rVV10 predicts that As2MgSn2 (space group R-3m, No. 166) has a lowest Γ-point phonon frequency excluding acoustic modes (imaginary reported as negative) of 57.52 cm⁻¹.
DFT (r2SCAN) gives a neutral silicon-on-germanium antisite (site 8 of 9) in Ge9Si2Sn (space group Cm, No. 8) (supercell of 36 atoms) a calculated energy gap between occupied and unoccupied states of 0.183 eV.
optB88-vdW predicts that a neutral calcium-on-gold antisite in Al2AuCaPt (space group P4/nmm, No. 129) (pure-element reservoirs, 30-atom supercell) (remark: doubtful: it includes the strain energy of another functional's geometry) has a defect formation enthalpy ΔHf of 1.57 eV.
DFT (r2SCAN) gives the (001) surface of HfVO4 (space group P21/c) (4.9 Å film) an electron affinity χ of 5.02 eV.
rSCAN gives Mg2Zr3Pd3 (space group P63/mcm) a mean density of states in a window of roughly ±0.4 eV centred on EF of 0.757 states/eV per atom.
AM05 predicts that platinum on the copper site in AgCu2PS4 (space group Pmn21, No. 31) (1 out of 8) has a cell spin magnetic moment of 0.999 μB and a maximum spin magnetic moment on a single atom of 0.335 μB.
revTPSS gives AgF2H(11-20) surface (space group R-3m, No. 166) (film 5.5 angstroms in thickness) an electron affinity χ of 3.55 eV.
hybrid DFT (HSE06) predicts that Al4CoIrRh2(11-20) surface (space group R-3m, No. 166) (film 6.2 angstroms in thickness) has a total magnetic moment per atom of 0.15 μB per atom.
DFT (PBEsol) predicts that CuLaNi4 (space group P-6m2, No. 187) has a mean density of states in a window of roughly ±0.4 eV centred on EF of 0.993 states/eV per atom, a spin polarization near EF of -14.37 % and a maximum spin magnetic moment on a single atom of 0.158 μB.
DFT (r2SCAN) gives GePt8 (space group I4/mmm, No. 139) a mean density of states in a window of roughly ±0.2 eV centred on EF of 0.967 states/eV per atom.
PET-OMAD-S (machine-learned potential) predicts that Hf2MoN2Ti (space group Amm2, No. 38) has a V/N of 13.5 Å³/atom.
r2SCAN+D3(BJ) gives vanadium on the gallium site in β-gallium selenide (space group P63/mmc, No. 194) (1 out of 16) a lattice constant a of 3.764 angstrom, a c lattice constant of 16.09 angstrom, an average nearest-neighbor distance at the 4-coordinate dopant site of 2.459 angstrom and a per-atom volume change ΔV/V0 of 0.269 %.
hybrid DFT (HSE06) gives Ge2Ti2W(1 0 0) surface (space group P4/mbm, No. 127) (film 13.2 angstroms in thickness) a calculated E_gap of 0.00 eV.
rMS-RPBEl predicts that a neutral copper monovacancy in a sheet of CuF3 (copper(III) fluoride) (32-atom supercell, F-rich conditions) (remark: doubtful: it includes the strain energy of another functional's geometry) has a defect formation enthalpy ΔHf of 2.37 eV.
hybrid DFT (HSE06) predicts that arsenic on the sulfur site in Ag2CdS2Se2Sn (space group Fmm2, No. 42) (1 out of 8) (remark: doubtful: it includes the strain energy of another functional's geometry) has a substitution energy of 1.70 eV.
hybrid DFT (HSE06) gives As3In7NP3 (space group Imm2, No. 44) a calculated maximum bandgap in the neighbourhood of the Fermi energy of 0.449 eV and a calculated energy gap between occupied and unoccupied states of 0.449 eV.
DFT (PBEsol) gives As6Sc5Ti(0 1 0) surface (space group C2/m, No. 12) (film 5.7 angstroms in thickness) a specific surface energy of 1.55 J m⁻².
rev-vdW-DF2 predicts that bismuth on the germanium site in thortveitite-type scandium pyrogermanate (1 out of 6) (remark: doubtful: it includes the strain energy of another functional's geometry) has a substitution energy of 3.50 eV.
hybrid DFT (HSE06) gives In2MgPo4(1 0 1) surface (space group I-42m, No. 121) (film 5.7 angstroms in thickness) an ionization energy of 5.59 eV.
hybrid DFT (HSE06) gives a neutral P vacancy (site 2 of 2) in Sr8AsP5 (space group I-4) (28-atom cell) a mean density of states in a window of roughly ±0.4 eV centred on EF of 0.397 states/eV per atom.
DD-r2SCANH predicts that antimony on the tellurium site in ordered KTe0.5S1.5 (space group P21/c, No. 14) (1 out of 4) (remark: doubtful) has a calculated maximum bandgap in the neighbourhood of the Fermi energy of 2.202 eV.
HSE03 predicts that ruthenium on the silicon site in Zr2Si (dizirconium silicide) (space group I4/mcm, No. 140) (1 out of 8) has a mean density of states in a window of roughly ±0.4 eV centred on EF of 0.614 states/eV per atom.
MACE-MPA-0 (machine-learned potential) predicts that BaCsH6Ir (space group F-43m, No. 216) has an incompressibility of 39 GPa.
hybrid DFT (HSE06) gives Al3Pt2Ru2Ti(1 1 0) surface (space group P4mm, No. 99) (film 6.5 angstroms in thickness) (remark: doubtful: it includes the strain energy of another functional's geometry) a specific surface energy of 1.93 J m⁻².